First-principles data

DFT (r2SCAN) run on trigonal WTaCN (space group P3m1), (10-10) slab finished: surface energy σ = 3.40 J/m²